Computed values

Crystal & Symmetry & System & Theory & Result \\
\hline
diamond (C) & - & beryllium-vacancy complex (Be$_\text{C}$–Va$_\text{C}$), charge state -2, S = 1, approximately C_3v symmetry & PBEsol on HSE06 geometries & summed spin population Σρ(Be) 0.01 electrons; summed spin population Σρ(C) 1.99 electrons \\
wurtzite GaN & P63mc & Be on Ga's site, charge 0, spin 1/2, about C3v symmetry & HSE06 hybrid DFT & summed spin population Σρ(Be) 0.01 electrons; summed spin population Σρ(Ga) -0.01 electrons; summed spin population Σρ(N) 1.01 electrons \\
4H-SiC & - & beryllium incorporated on the silicon sublattice (Be$_\text{Si}$), 4H structure, Si h-site, defect charge 0, spin state S = 1, approximate point group Cs & r2SCAN on HSE06 geometries & summed spin population Σρ(Be) 0.10 electrons; summed spin population Σρ(C) 1.83 electrons; summed spin population Σρ(Si) 0.07 electrons \\